Computed values

Compound	Space group	Theory	Remark	Magnetic moment per atom [μB per atom]
trogtalite (CoSe2)	-	vdW-DF3-opt2	-	0.03
Sr2CuO2Br2	No. 139	PBE0	in its own antiferromagnetic order	0.00
rock-salt EuTe	No. 225	optB88-vdW	-	3.50
GdPd	No. 63	optB86b-vdW	in its own antiferromagnetic order	0.00
Mn2ZnAs2	P-3m1	r2SCANh	in its own antiferromagnetic order	0.00
MnPSe3	No. 148	revPBE	it relaxed far from the starting structure; in its own antiferromagnetic order	0.00
Ti4O7	No. 2	SCAN	in its own antiferromagnetic order	0.00
trirutile NiTa2O6	-	optB86b-vdW	in its own antiferromagnetic order	0.00
BaFe2Se3	No. 62	vdW-DF-cx	in its own antiferromagnetic order	0.00
Gd2CuO4	No. 139	r2SCAN0	in its own antiferromagnetic order	0.00
fcc Ca	Fm-3m	r2SCAN+D4	-	0.00
full-Heusler Pd2TiSn	-	RPBE	-	0.00